Simulation summary

| crystal | symmetry | method | electron mean free path λ at 300 K (r2SCAN) [nm] |
|---|---|---|---|
| ScZr₂N₃ | P6₃mc | phonons alone in r²SCAN, at 300 K | 12.6 |
| LiScPt | Cmcm | phonons alone in r²SCAN, at 300 K | 6.3 |
| LiNbGa₂ | P4/mmm | phonons alone in r²SCAN, at 300 K | 18.6 |
| Ti4N3 | Cmmm | phonons alone in r²SCAN, at 300 K | 4.4 |